Simulation summary

We ran DD-RSH-CAM on an Ir dopant on a Zn site (Ir_Zn) in ordered Mg0.25Zn0.75Se (P-43m, #215) (ordered phase of the alloy) and found that its nearest-neighbor Ir-Se distance (charge state -1) is 2.44 Å and its magnitude of the Ir displacement from its lattice site for defect charge -1 is 0.39 Å.